DFT results

bare amorphous InGaZnO4, surface O atom (bonded to Zn, In and Ga; 2.3 Å below the adsorbate-free surface's top heavy atom) beside intact adsorbed SiMe3(NHSiMe3), coverage 0.86 per nm² | HSE06 ΔSCF on r2SCAN+rVV10 geometries (remark: its lab check passed, but had no case like this; one small patch, and a learned potential made the glass; a bond of the surface opens) | binding energy Eb of the oxygen 1s level with respect to the vacuum level of the surface without adsorbates (calibrated to one measured line) 536.32 eV | oxygen 1s core-electron binding energy shift (ΔCEBE) from the same level in the substrate 0.27 eV
zinc-blende AlAs [F-43m], Ca on Al's site | HSE06 hybrid DFT (remark: not checked against measurements) | ZPL position for electron capture by a center of charge 0 1.65 eV | structural relaxation energy after a defect of charge 0 captures an electron 0.39 eV | average phonon energy for electron capture in charge state 0 26 meV | lower-bound Huang-Rhys factor for capture of an electron by the defect with charge 0 14.6 | classical barrier for nonradiative electron capture in the 0 charge state 1.04 eV | luminescence peak if a centre of charge 0 captures an electron radiatively 1.27 eV
one Ta atom on free-standing pristine monolayer 1H-WS2 | r2SCAN+rVV10 (remark: not checked against measurements; assumes that the spin changes freely; a lower state that displaces an atom of the sheet isn't counted) | penetration barrier through the sheet from the most stable site 2.54 eV
H interstitial defect in amorphous Ga2O3, S8 (180-atom structural model) | r2SCAN + transition-state theory (remark: a learned potential made the glass; the activation energy is too high, to judge by measurements) | log₁₀(D / cm² s⁻¹) in charge state +1 at 100 °C -19.3 | log₁₀(D / cm² s⁻¹) in charge state +1 at 200 °C -15.6 | log₁₀(D / cm² s⁻¹) in charge state +1 at 300 °C -13.2 | log₁₀(D / cm² s⁻¹) in charge state +1 at 400 °C -11.5
gas-phase reaction Rh(thd)(CO)2 + H2 → RhH(CO)2 + Hthd, thd: 2,2,6,6-tetramethyl-3,5-heptanedionato | ωB97M-V//PBE0-D3(BJ) (remark: not checked against measurements) | ΔH(298 K) of reaction 141.3 kJ mol⁻¹ | reaction Gibbs energy, ΔrG, at T = 298 K and p = 1 bar 113 kJ mol⁻¹ | reaction Gibbs energy, ΔrG, at T = 500 K and p = 1 bar 93 kJ mol⁻¹ | reaction Gibbs energy, ΔrG, at T = 700 K and p = 1 bar 74 kJ mol⁻¹
MgCp2 adsorbed on hydroxylated anatase TiO2(001), with 4.7 terminal OH per nm², coverage 0.78 per nm², intact | r2SCAN+rVV10 (remark: partly dissociated, with a bond stretched by over 18%; the real surface's reconstruction is left out) | sum of the net atomic Bader charges over the adsorbate 0.35 e | change in vacuum level on adsorption -0.30 eV
copper [#225], step running along the [1-12] direction on the (110) facet, no reconstruction, monolayer-high, from the (5 3 -1) vicinal surface with 4.1 Å wide terraces | RPBE on rescaled PBEsol geometries (remark: rough, as it depends on the slab's thickness; such dipoles came out smaller than the few measured ones) | step dipole per period along the edge (positive values lower the work function) 0.011 D
monoclinic hafnium oxide, O-site N adjacent to the O vacancy, charge 0, spin 1/2, on the O site with 4 Hf at a mean 2.20 Å and the O site with 3 Hf at a mean 2.08 Å, about C1 symmetry, nucleus: Hf with 7 O at 2.05 to 2.25 Å, 3.37 Å from the atom with the most spin | DD-PBE0 on HSE06 geometries (remark: hardly checked against measurements for such a metal; the orbital term is left out, and may be large; the isotropic part lacks core polarization) | isotropic hyperfine coupling constant of ¹⁷⁷Hf 17.5 MHz | dipolar ¹⁷⁷Hf hyperfine coupling constant T (A∥ = a_iso + 2T) 0.44 MHz
a free-standing (110) film of 6 cation layers cut from rock salt (Fm-3m) AlN, bare | HSE06 on r2SCAN+rVV10 geometries (remark: not checked against measurements) | E_surf (mean of both faces) 3.49 J/m² | E_rel (ref. bulk WZ, P63mc) 1147.5 meV per cation | energy of the crystal that it was cut from relative to the bulk wurtzite (P63mc) phase 313.3 meV per cation | absolute difference in E_vac between the top and bottom surfaces 0.01 eV
Ru(0001) with adsorbed CH3CC | RPBE//rev-vdW-DF2 (remark: the same calculation in rev-vdW-DF2 missed its lab check) | formation energy with CH4(g) and H2(g) as reference states 3.24 eV
the reaction Si3H8* → SiH3SiH2SiH2* + H* on Si-terminated MnP-type RhSi(011) (axes b < a < c) | optB88-vdW//rev-vdW-DF2 (remark: the same calculation in rev-vdW-DF2 missed its lab check; it probably has a faster way to split; no saddle, as the path falls straight to the products; the top lies below the separated reactants or products) | forward barrier on the proposed reaction coordinate, measured from the adsorbed reactant -0.01 eV | peak energy of the proposed reaction pathway with respect to the gaseous reactant -0.89 eV
benzaldehyde adsorbed on bare Cu2O(111), molecularly adsorbed at 0.81 per nm² | r2SCAN+rVV10 | sum of the net atomic Bader charges over the adsorbate -0.22 e | change in vacuum level on adsorption -0.69 eV
N on O's site in amorphous In-Ga-Zn oxide (In:Ga:Zn = 1:3:2) | DD-PBE0 (remark: a learned potential made the glass; not checked against measurements, and a related check on crystals missed; a single hole may be bound too weakly) | standard deviation among sites of the thermodynamic charge transition level (+1/0) 0.47 eV | standard deviation among sites of the thermodynamic charge transition level (0/-1) 0.32 eV | intersite standard deviation of the height of the (+1/0) level above the top of the valence band 0.45 eV | intersite standard deviation of the height of the (0/-1) level above the top of the valence band 0.34 eV
non-crystalline Si3N4 with 4.3 surface NH2 and 4.3 surface NH per square nanometer, reaction N-H* + Ru(EtCp)(dmpd) → N-Ru(dmpd)* + EtCpH (Ru(EtCp)(dmpd) = (2,4-dimethylpentadienyl)(ethylcyclopentadienyl)ruthenium) at a full inhibitor layer of acetylacetone (enol) (bound by Hacac + NH2* → C5H7O2* + NH3; 3.4 per nm²), less one molecule per cell,, lateral cell area 1.16 nm², under 10 Pa of gas | transition-state theory on rev-vdW-DF2//r2SCAN+rVV10 (remark: not checked against measurements; a spectator ligand has slipped on or left its metal; crowded by its periodic images; its edge-sharing tetrahedra may be unusually reactive; one patch of a glass that a learned potential made; the slab has a lower form; with estimated vibrations) | log10 of the rate constant from the adsorbed state in s⁻¹ at 250 °C -20.0
amorphous SiO2 with 4.1 OH per 100 Å² of surface, reaction O-H* + Ru(tmm)(CO)3 → O-Ru(CO)3(tmm·H)* (Ru(tmm)(CO)3 = tricarbonyl(trimethylenemethane)ruthenium) at a full inhibitor layer of pivalic acid (bound by tBuCOOH + OH* → C5H9O2* + H2O; 2.8 per nm²), less one molecule per cell,, 1.45 nm² supercell | rev-vdW-DF2//r2SCAN+rVV10 (remark: not checked against measurements; one patch of a glass that a learned potential made; the slab has a lower form) | adsorbed-product state energy with respect to the isolated reactants -0.33 eV
NbF5 + CH3OH → Nb(CH3O)F4 + HF (gas-phase protonolysis) | ωB97X-D3(BJ) | ΔS of reaction at 1 bar and 298 K -3.9 J/(mol K) | zero-point energy correction to the reaction enthalpy -6.2 kJ mol⁻¹
reaction MoH2(cyclo[CCHCHCHCH])(Cp)* → MoH2(Cp)* + cyclo[CCHCHCHCH]* on Mo(110) | rev-vdW-DF2 (remark: this method missed its lab check) | reaction barrier measured from the adsorbed reactant 0.75 eV
polar orthorhombic (Pca21) ZrO2 with Gd on 3.12% of the cation sites and F on 1.56% of the anion sites, stress-free boundary conditions, one quasirandom Zr31GdO63F simulation cell, whole-cell polarization switching that swaps polar and spacer layers | DFT (PBEsol) (remark: the same calculation in r2SCAN+rVV10 missed its lab check; real films switch at far lower fields) | Ec (intrinsic, max. path slope, forward) 10.8 MV/cm | backward-switching intrinsic Ec, from the steepest gradient of the energy–polarization path 8.1 MV/cm
the reaction Rh(CH2CHCH2)* → Rh(CH2CHCH)* + H* on Rh(211) | RPBE//rev-vdW-DF2 (remark: this method puts whole depositions too far uphill) | reaction energy with each species adsorbed separately 0.04 eV
gaseous MoMeF2, name: difluoro(methyl)molybdenum | PBE0-D3(BJ)//ωB97X-D3(BJ) (remark: the doublet is spin-contaminated, so the true gap may differ much) | ΔE_elec (doublet − quartet) 0.61 eV
In(OH)2(H2O)–PH2 + H2O (aqueous In–P cleavage assisted by NH3, InP cluster model), 3 extra explicit H2O, [etchant] = 1 M, hydrolysis pathway | ωB97M-V/C-PCM//B3LYP-D4 (remark: this method missed its lab check; the change with temperature is unreliable; the metal has fewer neighbors than in many solids, so may react far more easily than its film; the metal may hold too few waters; ωB97M-V's barriers on metals are below measured ones) | log10 of the per-bond transition state theory rate in s⁻¹ at 80 °C in 1 M etchant -2.8
the aqueous reaction HF + SiF3(SiH3) → SiF4 + SiH4, undissociated molecules at 1 mol/L in pure water, no explicit solvent | DLPNO-CCSD(T)/CBS//B3LYP-D4 plus ωB97M-V/SMD solvation (remark: checked against only a few measurements; the continuum hydrates HF too weakly) | free energy of reaction ΔGr (T = 25 °C) -133.4 kJ mol⁻¹
gaseous SePh2 | PBE0-D3(BJ) | molecular dipole 1.47 D | HOMO level -5.99 eV | calculated H-L gap 5.25 eV | zero-point correction 477.9 kJ mol⁻¹ | absolute entropy at 298 K (standard state) 443 J/(mol K) | harmonic wavenumber of the strongest infrared band 759 cm-1
the aqueous half-reaction [Fe(H3SiO4)(H2O)5]²⁺ + e⁻ ⇌ [Fe(H3SiO4)(H2O)5]⁺, ligand, in any protonation state: silicate | r2SCAN-D4/SMD//B3LYP-D4 with no outer waters and a literature proton hydration energy (remark: the same calculation in ωB97M-V/SMD missed its lab check; the method's mean absolute error on like measurements is 0.26 V) | standard reduction potential vs. SHE 0.43 V